First-principles data

Crystal & Symmetry & Theory & Remark & ΔH_mix relative to HfCu4Zn (F-43m) and HfMn4Zn (F-43m) [meV/atom] \\
\hline
HfMn2Cu2Zn & Imm2 & DFT-HSE06 & doubtful: the cell and its end members may not have kept one structure & 99.12 \\